formula, space group, case, theory, remark, computed E_g [eV], measured
ordered W0.5Mo0.5Se0.5Te1.5, P3m1, "(0001) biaxial strain, ε = -0.5%", HSE06@PBE, "doubtful: the step to a band edge, which was taken from another method's bands, may not hold here", 1.07, -
GeSi2N4, Pm, -, HSE06@PBE, -, 5.23, -
Bi2SeTe2, -, ultrathin sheet, HSE06@PBE, -, 1.49, -
ordered LiTa0.5Nb0.5O3, R3, [0001] axis strained uniaxially by -3%, optB88-vdW, -, 3.40, -
4H-SZn, -, "(10-10) biaxial strain, ε = +1.6%", HSE06@PBE, -, 3.25, "unstrained SZn (4H, P63mc): band gap 3.85 eV"
Al5Ni2, I4/mmm, -, DFT (LDA), -, 0.00, -
ordered Hg0.5Zn0.5S, P6_3mc, -, PBE+D3(BJ), -, 0.64, -
Zn4S3Se, P3m1, +3.6% shear strain between [0001] and [1-100], AM05, -, 1.43, -